DFT results

| crystal | space group | functional | remark | ΔH_mix relative to CsMgAgSe2 (Cmme) and CsZnAgSe2 (Cmme) [meV atom⁻¹] |
|---|---|---|---|---|
| Cs2MgZnAg2Se4 | C222 | HSE | doubtful: it includes the strain energy of another functional's geometry | -1.643 |